When Zr3CN2 in C2/m (C2/m ordered phase, 44% dissimilar pairs) is calculated with LDA, the DOS near EF (about ±0.4 eV) is 0.287 states/eV per atom. We ran PBEsol on Sn6Mn6Mg in P6/mmm (remark: doubtful: the average over energy may be far from the value at the Fermi level itself, and can even change the other way) and found that its DOS near EF (about ±0.4 eV) is 0.603 states/eV per atom and its spin polarisation near the Fermi level is -29.62 %. When TiTaHf2O8 in Pmm2 is calculated with PBEsol (remark: doubtful), the DOS near EF (about ±0.4 eV) is 0.292 states/eV per atom and the spin polarisation near the Fermi level is 62.18 %. We ran PBEsol on NaAgO in P4/mmm (under an applied pressure of 2.5 GPa) (remark: doubtful) and found that its DOS near EF (about ±0.4 eV) is 0.101 states/eV per atom. When Li3Mn2La in P6/mmm (+2.4% axial strain in the [1-100] direction) is calculated with PW91, the DOS near EF (about ±0.4 eV) is 0.769 states/eV per atom and the largest local magnetic moment (spin contribution) is 3.543 Bohr magnetons. When TiNb2N3 in P4/mmm is calculated with WC, the DOS near EF (about ±0.4 eV) is 0.464 states/eV per atom. When Pd2PtCo3O6 in C2/m is calculated with PW91, the DOS near EF (about ±0.4 eV) is 0.251 states/eV per atom. When Ta3Ir2Co6Al in Cm (at 6 GPa) is calculated with PBEsol, the DOS near EF (about ±0.4 eV) is 1.087 states/eV per atom. When Zn17Y2 in R-3m is calculated with PBEsol, the DOS near EF (about ±0.4 eV) is 0.231 states/eV per atom. When Sn4Ag3Au2Ni3 in P2/m is calculated with PBEsol, the DOS near EF (about ±0.4 eV) is 0.409 states/eV per atom. When NbTaS5 in Imma is calculated with PBE, the DOS near EF (about ±0.4 eV) is 0.413 states/eV per atom. When VMo2WS8 in Pmm2 is calculated with r²SCAN+rVV10, the DOS near EF (about ±0.4 eV) is 0.217 states/eV per atom. We ran rSCAN on Ta3MnLi2O8 in R3m (+1% axial strain in the [0001] direction) and found that its DOS near EF (about ±0.4 eV) is 0.274 states/eV per atom, its spin polarisation near the Fermi level is 7.96 % and its largest local magnetic moment (spin contribution) is 4.324 Bohr magnetons. When MnIrSi in Pnma (on the lattice of MnCoSi) is calculated with PBEsol, the DOS near EF (about ±0.4 eV) is 0.713 states/eV per atom, the spin polarisation near the Fermi level is -10.72 % and the largest local magnetic moment (spin contribution) is 2.213 Bohr magnetons. When Si7C3Ge4 in R3m (-3% biaxial strain in the (0001) plane) is calculated with PBE, the DOS near EF (about ±0.4 eV) is 0.192 states/eV per atom and the half-trace of the in-plane stress tensor (compression negative) is -4.380 GPa. When K2Cs in P63/mmc (ε_biax = -3% in the (0001) plane) is calculated with PBEsol, the DOS near EF (about ±0.4 eV) is 0.682 states/eV per atom and the half-trace of the in-plane stress tensor (compression negative) is -0.490 GPa. When Al8Co3Pt5 in Pmmm is calculated with PBEsol, the DOS near EF (about ±0.4 eV) is 0.442 states/eV per atom, the spin polarisation near the Fermi level is -5.65 % and the largest local magnetic moment (spin contribution) is 0.782 Bohr magnetons. We ran PW91 on Ti5TlSe8 in C2/m (under an applied pressure of 3 GPa) and found that its DOS near EF (about ±0.4 eV) is 0.683 states/eV per atom. When PdPt8Fe7 in Cmmm is calculated with PBE, the DOS near EF (about ±0.4 eV) is 0.779 states/eV per atom, the spin polarisation near the Fermi level is -33.22 % and the largest local magnetic moment (spin contribution) is 3.028 Bohr magnetons. When IrTiO4 in P21/c is calculated with PBEsol, the DOS near EF (about ±0.4 eV) is 0.380 states/eV per atom. We ran optB88-vdW on B2NAs in Pm (+1.5% shear, axes [001] and [010]) and found that its DOS near EF (about ±0.4 eV) is 0.113 states/eV per atom. We ran PBEsol on ZrNbN2 in Fd-3m and found that its DOS near EF (about ±0.4 eV) is 0.354 states/eV per atom. We ran WC on LaSi2 in P4132 and found that its DOS near EF (about ±0.4 eV) is 0.696 states/eV per atom. We ran r²SCAN on W2VTa3N6 in Pmm2 ((001) biaxial strain, ε∥ = +3%, ε⊥ = 0) and found that its DOS near EF (about ±0.4 eV) is 0.368 states/eV per atom, its energy relative to the unstrained structure is 49.02 meV/atom and its half-trace of the in-plane stress tensor (compression negative) is 23.88 GPa. When hexagonal Laves phase Cr2Ta ((11-20) biaxial strain, ε∥ = +2.4%, ε⊥ = 0) is calculated with PBE, the DOS near EF (about ±0.4 eV) is 1.006 states/eV per atom, the energy relative to the unstrained structure is 25.29 meV/atom and the half-trace of the in-plane stress tensor (compression negative) is 11.70 GPa. We ran PBEsol on CoMnS in P42/mmc and found that its DOS near EF (about ±0.4 eV) is 0.792 states/eV per atom, its spin polarisation near the Fermi level is 15.54 %, its largest local magnetic moment (spin contribution) is 3.266 Bohr magnetons and its ΔE relative to the F-43m configuration is 128.3 meV/atom. We ran PBEsol on V5W2N7 in P-6m2 and found that its DOS near EF (about ±0.4 eV) is 0.340 states/eV per atom. When CuAg2Ir3 in P3m1 is calculated with WC, the DOS near EF (about ±0.4 eV) is 0.885 states/eV per atom. When BeB12C2 in R-3m is calculated with rSCAN, the DOS near EF (about ±0.4 eV) is 0.188 states/eV per atom. We ran PBE on NbRuPb2O6 in I4/m and found that its DOS near EF (about ±0.4 eV) is 0.305 states/eV per atom, its spin polarisation near the Fermi level is -61.94 % and its largest local magnetic moment (spin contribution) is 0.773 Bohr magnetons. When CrPrS3 in Pm-3m is calculated with PBEsol, the DOS near EF (about ±0.4 eV) is 1.560 states/eV per atom and the largest local magnetic moment (spin contribution) is 2.492 Bohr magnetons. We ran r²SCAN on YMn3Nb3Ge6 in P6mm (-1.6% biaxial strain in the (0001) plane) and found that its DOS near EF (about ±0.4 eV) is 0.449 states/eV per atom, its spin polarisation near the Fermi level is 4.95 % and its largest local magnetic moment (spin contribution) is 2.472 Bohr magnetons.